Computed values

According to M05-2X, beta-Ge3N4 (P63/m) (-2% biaxial strain in the (10-10) plane) has a calculated direct gap Eg,dir of 7.284 eV.
At the rev-vdW-DF2 level, HgCN₂ (mercuric cyanamide) (P2₁/c, #14) (biaxially strained by +1.5% in the (010) plane) shows a calculated direct gap Eg,dir of 2.149 eV.
According to HSE06, Cd4HgSSe4 (R3m) (-0.8% biaxial strain in the (0001) plane) has a calculated direct gap Eg,dir of 0.951 eV, an E(ε) − E(0) of 1.031 meV/atom and a direction-averaged in-plane stress σip (positive for tension) of -0.731 GPa.
According to HSE06, BiCsNa₂ (Fm3̄m, #225) (keeping the CsNa₂Sb lattice) has a calculated direct gap Eg,dir of 0.703 eV.